Simulation summary

compound; symmetry; system; method; remark; result
MgCdPI; P3m1; -; PBE+D3(BJ); -; "lattice constant a 4.346 Å; lattice constant c 7.462 Å; density 4.009 g/cm³; mean distance to the nearest neighbour 2.560 Å; shortest distance from P to its first shell of neighbours 2.407 Å; longest distance from P to its first shell of neighbours 2.511 Å"
CdCl2-type NiCl2; R-3m; at a pressure of 4.5 GPa; PET-OMat-S+D3(BJ) (machine-learned potential); without LO-TO splitting; top optical phonon 298 cm⁻¹